Simulation summary

crystal & space group & system & functional & remark & maximum site-projected spin moment [μ_B] \\
\hline
GaAlO$_{3}$ & R3c, rhombohedral & Zn$_{\mathrm{Ga}}$ defect, 1 in 8 & DFT-PBEsol & - & 0.108 \\
Sn2S3Se & P3m1 & N substituting for S (site 6 of 6), 1 in 18 & PBE+D3(BJ) & - & 0.495 \\
VNbO4 & I-4m2 & - & DFT-HSE06 & - & 1.859 \\
YCrO3 & Pnma & (100) surface, 11.2 Å film & DFT-r2SCAN & not the ground state & 2.828 \\
spinel CdCr2Se4 & Fd-3m & - & PBEsol+U & - & 3.402 \\
scandium oxysulfide (Sc$_{2}$O$_{2}$S) & P6$_{3}$/mmc, hexagonal & Vac$_{\mathrm{Sc}}^{0}$ defect, 30-atom cell & rSCAN & - & 0.136 \\
GaAlN$_{2}$ & P3m1, trigonal & Vac$_{\mathrm{Ga}}^{0}$ defect, 36-atom cell & DFT-r2SCAN & - & 0.461 \\
EuCd$_{2}$As$_{2}$(0001) & P-3m1, trigonal & 7.1 Å film & DFT-PBEsol & - & 6.785 \\